First-principles data

1. rhombohedral magnesium silicon nitride [R3m, no. 160], (11-20)-oriented surface, 6.2 Å film: HSE06@PBE E_vac − E_CBM 2.9 eV
2. BaPbSn2F8, neutral F monovacancy (V_F) (site 3 of 4) in a sheet, 24-atom cell: DFT (PBEsol) (remark: doubtful) E_vac − E_CBM 2.7 eV
3. 6H-zinc sulfide [P63mc, no. 186], (10-10)-oriented surface, 4.4 Å film: HSE06@PBE E_vac − E_CBM 4.0 eV [lab value: ZnS (phase not stated): electron affinity = 3.9 eV (300 K)]
4. boron phosphide, thin (110)-oriented layer, about 10 Å thick: WC E_vac − E_CBM 5.2 eV
5. rhombohedral potassium bismuth sulfide [R-3m, no. 166], (11-20)-oriented surface, 10.4 Å film: DFT (r2SCAN) E_vac − E_CBM 3.0 eV
6. trigonal WSeTe [P-3m1, no. 164], freestanding sheet, 1 layer: rev-vdW-DF2 (remark: doubtful) E_vac − E_CBM 4.1 eV
7. wurtzite CuCl [P63mc], (11-20) surface, 3.7 Å film: DFT (PBEsol) E_vac − E_CBM 3.2 eV
8. w-boron nitride [P63mc, no. 186], (11-20)-oriented surface, 6.4 Å film: DFT (PBE) E_vac − E_CBM 2.9 eV [lab value: BN (cubic, F-43m): electron affinity = -0.3 eV]